| Compound | Symmetry | Case | Theory | Result |
|---|---|---|---|---|
| orthorhombic Sc$_{3}$Pt$_{2}$In$_{3}$ intermetallic | No. 63 | - | DFT (r2SCAN) | density ρ 8.64 g/cc; energy above the lowest-energy combination of other phases 158 meV atom⁻¹; cohesive energy 4.63 eV per atom; total density of states (TDOS) at E$_{F}$ 0.54 per eV per atom |
| hexagonal TaB$_{2}$ | - | (0001) slab, slab: large | DFT (r2SCAN) | r2SCAN-calculated adsorption energy E$_{ads}$ for OH -1.76 eV; r2SCAN-calculated adsorption energy E$_{ads}$ for OOH 2.45 eV; adsorption energy of OH relative to that of OOH at the r²SCAN level -4.208 eV |
| rhombohedral Pb$_{3}$Bi$_{2}$Se$_{6}$ (lead bismuth selenide) | No. 166 | - | vdW-DF-cx | formation enthalpy -0.5 eV per atom |
| tetragonal Sc$_{5}$SiSe$_{4}$ | No. 87 | - | r2SCAN+rVV10 | density ρ 4.66 g/cc; energy above the lowest-energy combination of other phases 4 meV atom⁻¹; cohesive energy 5.36 eV per atom; total density of states (TDOS) at E$_{F}$ 0.47 per eV per atom |
| rhombohedral ordered Sn$_{0.75}$Ge$_{0.25}$Te | No. 160 | - | r2SCAN+rVV10 | density ρ 6.25 g/cc; energy above the lowest-energy combination of other phases 19 meV atom⁻¹; cohesive energy 3.27 eV per atom |
| rocksaline MgMoN$_{2}$ | - | - | DFT (r2SCAN) | formation enthalpy -0.7 eV per atom |
| CaIn2P2 | P63/mmc | - | the study of doping limits (r2SCAN, against HSE06's band edges) | upper limit of the Fermi level under n-type doping, measured down from the CBM -0.012 eV; p-type Fermi level limit above E$_{v}$ -1.16 eV |
| GaAlSb2 | R3m | - | derived from HSE06, and from the study of doping limits (r2SCAN+rVV10, against HSE06's band edges) | energy difference between the n-type and p-type doping limits 2.02 eV |